Relaxed structures from a DFT study of NiCl2 adsorbed on Ni-terminated δ-Ni2Si(100) (axes b < a < c) precovered with 9.6 O per nm²

They can include metastable forms and reference structures, such as a clean host or a free molecule. Learned potentials proposed many of the starting structures, and made any amorphous part.

A slab (Cl2Ni49O10Si24), relaxed in rev-vdW-DF2 with the first 32 atoms held:
85
Lattice="10.2355 0 0 -0.551 10.2207 0 0 0 22.5" pbc="T T F"
Ni 0.311 1.679 6
Ni 7.85 4.234 6
Ni 5.154 6.789 6
Ni 2.457 9.344 6
Ni 4.737 0.949 6.646
Ni 2.041 3.504 6.646
Ni 9.58 6.059 6.646
Ni 6.883 8.614 6.646
Si 9.008 0.055 6.872
Si 6.311 2.61 6.872
Si 3.615 5.165 6.872
Si 0.918 7.72 6.872
Si 2.542 1.332 7.232
Si -0.155 3.887 7.232
Si 7.384 6.443 7.232
Si 4.687 8.998 7.232
Ni 8.507 2.226 7.459
Ni 5.81 4.782 7.459
Ni 3.114 7.337 7.459
Ni 0.417 9.892 7.459
Ni 6.777 0.401 8.104
Ni 4.081 2.956 8.104
Ni 1.384 5.511 8.104
Ni 8.923 8.067 8.104
Ni 0.762 2.154 8.508
Ni 8.3 4.709 8.508
Ni 5.604 7.264 8.508
Ni 2.907 9.819 8.508
Ni 9.268 0.329 9.154
Ni 6.571 2.884 9.154
Ni 3.874 5.439 9.154
Ni 1.178 7.994 9.154
Si 7.126 8.854 9.291
Si 2.273 3.758 9.371
Si 4.995 1.216 9.524
Si 9.815 6.312 9.495
Si 3.435 7.627 9.704
Si 0.683 10.187 9.715
Si 8.788 2.497 9.763
Si 6.052 5.065 9.753
Ni 2.811 1.63 10.021
Ni 0.083 4.145 9.988
Ni 7.632 6.703 10.048
Ni 4.981 9.273 10.006
Ni 1.803 5.952 10.514
Ni 9.348 8.505 10.519
Ni 7.29 0.87 10.594
Ni 4.511 3.455 10.624
Ni 2.558 9.467 10.839
Ni 7.835 4.292 10.898
Ni 0.44 1.74 10.972
Ni 5.295 6.852 11.012
Ni 7.074 8.796 11.536
Ni 2.02 3.714 11.67
Si 0.877 7.656 11.736
Ni 4.692 0.789 11.801
Si 6.3 2.523 11.842
Ni 9.518 5.898 11.787
Si 3.623 5.374 12.007
Ni 3.143 7.526 12.02
Ni 0.576 9.912 12.07
Si 9.201 0.091 12.177
Ni 8.555 2.406 12.157
Ni 5.943 4.847 12.342
Si 6.833 6.902 12.809
Si 1.86 1.683 12.874
Ni 1.559 5.851 12.998
Ni 9.274 8.233 13.026
Ni 6.932 0.47 13.084
Ni 3.995 3.224 13.137
O 9.244 3.854 13.142
O 3.462 1.47 13.231
O 8.354 6.539 13.296
O 6.047 3.106 13.371
O 4.789 9.911 13.391
O 8.655 0.965 13.5
O 4.349 5.008 13.477
Si 4.495 8.309 13.571
Si 0.493 3.805 13.753
Ni 1.59 8.409 13.751
O 5.9 7.544 14.038
O 1.055 2.318 14.2
O 1.027 5.069 14.581
Cl -0.172 8.732 15.045
Cl 3.277 8.199 15.332

A slab (Cl2Ni49O10Si24, net moment 1.7 μB), relaxed in rev-vdW-DF2 with the first 32 atoms held:
85
Lattice="10.2355 0 0 -0.551 10.2207 0 0 0 22.5" pbc="T T F"
Ni 0.311 1.679 6
Ni 7.85 4.234 6
Ni 5.154 6.789 6
Ni 2.457 9.344 6
Ni 4.737 0.949 6.646
Ni 2.041 3.504 6.646
Ni 9.58 6.059 6.646
Ni 6.883 8.614 6.646
Si 9.008 0.055 6.872
Si 6.311 2.61 6.872
Si 3.615 5.165 6.872
Si 0.918 7.72 6.872
Si 2.542 1.332 7.232
Si -0.155 3.887 7.232
Si 7.384 6.443 7.232
Si 4.687 8.998 7.232
Ni 8.507 2.226 7.459
Ni 5.81 4.782 7.459
Ni 3.114 7.337 7.459
Ni 0.417 9.892 7.459
Ni 6.777 0.401 8.104
Ni 4.081 2.956 8.104
Ni 1.384 5.511 8.104
Ni 8.923 8.067 8.104
Ni 0.762 2.154 8.508
Ni 8.3 4.709 8.508
Ni 5.604 7.264 8.508
Ni 2.907 9.819 8.508
Ni 9.268 0.329 9.154
Ni 6.571 2.884 9.154
Ni 3.874 5.439 9.154
Ni 1.178 7.994 9.154
Si 2.277 3.749 9.293
Si 7.117 8.872 9.31
Si 4.97 1.186 9.532
Si 9.828 6.315 9.451
Si 6.063 5.079 9.71
Si 8.791 2.501 9.762
Si 3.404 7.609 9.752
Si 0.667 10.181 9.751
Ni 0.113 4.148 10.018
Ni 7.646 6.728 9.999
Ni 2.773 1.607 10.058
Ni 4.968 9.264 10.104
Ni 4.478 3.365 10.524
Ni 7.241 0.864 10.57
Ni 1.839 5.988 10.57
Ni 9.385 8.562 10.586
Ni 7.919 4.339 10.839
Ni 2.566 9.451 10.832
Ni 0.403 1.781 10.997
Ni 5.296 6.887 11.015
Ni 2.144 3.725 11.542
Ni 7.095 8.75 11.56
Ni 9.555 5.874 11.72
Si 6.24 2.514 11.793
Si 0.792 7.584 11.826
Ni 4.589 0.857 11.9
Ni 5.888 4.73 12.042
Ni 0.658 10.067 12.15
Si 9.083 0.25 12.171
Ni 8.483 2.414 12.162
Si 3.724 5.253 12.232
Ni 3.244 7.559 12.151
Si 5.166 8.476 12.835
Si 1.875 1.902 12.878
Si 6.85 6.512 12.854
O 1.665 8.545 12.883
Ni 4.316 3.17 13.031
Ni 1.395 5.644 12.995
Ni 6.969 0.629 13.05
Ni 9.034 8.112 13.092
O 8.433 6.384 13.28
O 3.387 1.506 13.365
O 4.754 9.932 13.421
O 3.224 6.177 13.528
O 9.43 9.861 13.463
O 8.826 3.535 13.701
Ni 6.85 3.262 13.883
O 6.034 7.522 13.919
Si 0.121 3.857 14.017
O 1.019 2.498 14.171
O 0.68 5.175 14.693
Cl 5.053 3.819 15.027
Cl 7.324 1.329 15.096

A slab (Cl2Ni49O10Si24), relaxed in rev-vdW-DF2 with the first 32 atoms held:
85
Lattice="10.2355 0 0 -0.551 10.2207 0 0 0 22.5" pbc="T T F"
Ni 0.311 1.679 6
Ni 7.85 4.234 6
Ni 5.154 6.789 6
Ni 2.457 9.344 6
Ni 4.737 0.949 6.646
Ni 2.041 3.504 6.646
Ni 9.58 6.059 6.646
Ni 6.883 8.614 6.646
Si 9.008 0.055 6.872
Si 6.311 2.61 6.872
Si 3.615 5.165 6.872
Si 0.918 7.72 6.872
Si 2.542 1.332 7.232
Si -0.155 3.887 7.232
Si 7.384 6.443 7.232
Si 4.687 8.998 7.232
Ni 8.507 2.226 7.459
Ni 5.81 4.782 7.459
Ni 3.114 7.337 7.459
Ni 0.417 9.892 7.459
Ni 6.777 0.401 8.104
Ni 4.081 2.956 8.104
Ni 1.384 5.511 8.104
Ni 8.923 8.067 8.104
Ni 0.762 2.154 8.508
Ni 8.3 4.709 8.508
Ni 5.604 7.264 8.508
Ni 2.907 9.819 8.508
Ni 9.268 0.329 9.154
Ni 6.571 2.884 9.154
Ni 3.874 5.439 9.154
Ni 1.178 7.994 9.154
Si 2.27 3.755 9.322
Si 7.14 8.847 9.326
Si 4.999 1.218 9.483
Si 9.792 6.299 9.551
Si 3.417 7.637 9.738
Si 0.703 10.174 9.711
Si 8.793 2.484 9.756
Si 6.032 5.106 9.759
Ni 2.817 1.642 10.001
Ni 0.084 4.12 9.985
Ni 5.001 9.288 9.971
Ni 7.619 6.698 10.149
Ni 1.792 5.917 10.52
Ni 9.346 8.52 10.507
Ni 7.297 0.893 10.609
Ni 4.542 3.435 10.608
Ni 2.621 9.523 10.824
Ni 7.802 4.272 10.864
Ni 0.455 1.69 10.968
Ni 5.269 6.988 11.098
Ni 2.062 3.622 11.633
Ni 7.108 8.821 11.585
Ni 4.793 0.857 11.755
Si 0.738 7.511 11.752
Si 6.366 2.584 11.888
Si 3.628 5.336 11.875
Ni 9.53 5.67 11.882
Ni 3.022 7.495 12.033
Ni 0.63 9.816 12.05
Si 9.268 0.112 12.194
Ni 8.621 2.458 12.158
Ni 5.937 4.911 12.302
Si 1.961 1.559 12.825
Si 6.961 6.876 12.817
Ni 1.575 5.74 13.028
Ni 9.244 8.248 13.038
Ni 7.038 0.541 13.104
Ni 4.026 3.238 13.112
O 3.564 1.459 13.212
O 9.346 3.898 13.167
Si 4.769 8.305 13.309
O 4.91 9.927 13.298
O 6.067 3.193 13.395
O 4.298 5.048 13.394
O 8.444 6.469 13.36
O 8.763 1.035 13.501
Si 0.672 3.707 13.535
Ni 1.485 8.259 13.792
O 3.317 7.937 13.981
O 1.139 2.238 14.133
O 6.029 7.538 14.055
Cl 1.139 5.097 15.135
Cl -0.19 8.716 15.071

A slab (Ni48O10Si24), relaxed in rev-vdW-DF2 with the first 32 atoms held:
82
Lattice="10.2355 0 0 -0.551 10.2207 0 0 0 22.5" pbc="T T F"
Ni 0.311 1.679 6
Ni 7.85 4.234 6
Ni 5.154 6.789 6
Ni 2.457 9.344 6
Ni 4.737 0.949 6.646
Ni 2.041 3.504 6.646
Ni 9.58 6.059 6.646
Ni 6.883 8.614 6.646
Si 9.008 0.055 6.872
Si 6.311 2.61 6.872
Si 3.615 5.165 6.872
Si 0.918 7.72 6.872
Si 2.542 1.332 7.232
Si -0.155 3.887 7.232
Si 7.384 6.443 7.232
Si 4.687 8.998 7.232
Ni 8.507 2.226 7.459
Ni 5.81 4.782 7.459
Ni 3.114 7.337 7.459
Ni 0.417 9.892 7.459
Ni 6.777 0.401 8.104
Ni 4.081 2.956 8.104
Ni 1.384 5.511 8.104
Ni 8.923 8.067 8.104
Ni 0.762 2.154 8.508
Ni 8.3 4.709 8.508
Ni 5.604 7.264 8.508
Ni 2.907 9.819 8.508
Ni 9.268 0.329 9.154
Ni 6.571 2.884 9.154
Ni 3.874 5.439 9.154
Ni 1.178 7.994 9.154
Si 7.132 8.853 9.327
Si 2.276 3.759 9.367
Si 4.998 1.209 9.519
Si 9.821 6.322 9.555
Si 6.059 5.061 9.741
Si 3.419 7.625 9.687
Si 0.674 10.197 9.706
Si 8.784 2.488 9.77
Ni 2.808 1.626 10.008
Ni 0.087 4.136 9.951
Ni 4.974 9.268 10.047
Ni 7.641 6.69 10.086
Ni 1.787 5.953 10.527
Ni 9.343 8.537 10.486
Ni 7.316 0.842 10.62
Ni 4.502 3.447 10.613
Ni 2.533 9.465 10.829
Ni 7.839 4.286 10.897
Ni 0.435 1.751 10.972
Ni 5.294 6.852 11.016
Ni 7.039 8.737 11.59
Ni 2.012 3.716 11.673
Ni 4.641 0.811 11.796
Si 6.302 2.517 11.817
Ni 9.631 5.764 11.842
Si 0.903 7.691 11.796
Si 3.62 5.363 11.999
Ni 3.14 7.521 11.99
Ni 0.546 9.902 12.057
Ni 8.561 2.394 12.165
Si 9.189 0.064 12.253
Ni 5.937 4.817 12.323
Si 6.972 6.715 12.832
Si 1.832 1.688 12.866
Ni 9.209 8.135 12.865
Si 4.997 8.378 12.86
Ni 1.603 5.897 13.034
Ni 6.903 0.508 13.12
Ni 3.99 3.208 13.123
O 9.278 3.881 13.095
O 3.429 1.46 13.232
O 6.04 3.049 13.366
O 8.483 6.52 13.427
O 4.742 9.911 13.381
O 8.638 0.968 13.55
O 4.349 4.991 13.465
Si 0.525 3.804 13.73
O 5.982 7.535 13.927
O 1.03 2.309 14.208
O 1.041 5.067 14.571
